Simulation summary

Formula, Symmetry, Case, Method, Result
Zr2NiAuIn, Cmmm, +1.2% shear strain between [001] and [010], PBEsol, N(E) within ~0.2 eV of EF 0.581 states/eV per atom; energy difference ΔE with respect to the unstrained lattice 0.608 meV per atom; tangential stress 0.884 GPa
Sn2C3Si3, Cm, +0.75% uniaxial strain along [001], PBEsol, N(E) within ~0.2 eV of EF 0.184 states/eV per atom; energy difference ΔE with respect to the unstrained lattice 0.553 meV per atom; uniaxial tensile stress (negative in compression) 1.214 GPa